DFT results

Task: estimate the r2SCAN result for MnFeOTe in P21/m, #11.
Answer: magnetization 0.19 T and spin polarisation P(E_F) 71 %